orthorhombic Sm$_{2}$ZrS$_{5}$ (Pnma, no. 62) by DFT-r2SCAN → volume 21.1 Å3/atom
rhombohedral HfPd$_{4}$Al$_{3}$ (R$\bar{3}$m, no. 166) by DFT-r2SCAN → volume 15.3 Å3/atom
Sr3BiSe4 (I4/mmm) by r²SCAN+rVV10 → volume 30.0 Å3/atom
monoclinic Sr$_{5}$P$_{3}$ (C2/m, no. 12) by r²SCAN+rVV10 → volume 30.5 Å3/atom